r2SCAN meta-GGA run on Ni2PdSi2 in C2/m finished: reflectance at 450 nm = 45 %, reflectance at 550 nm = 52 %, reflectance at 633 nm = 52 %, reflectance at 650 nm = 51 %
r²SCAN+rVV10 shifted to the HSE06 gap run on Ba2SeBr2 in R-3m finished: refractive index at 589 nm (E ⊥ c) = 1.98, refractive index at 589 nm for light polarized along c = 1.93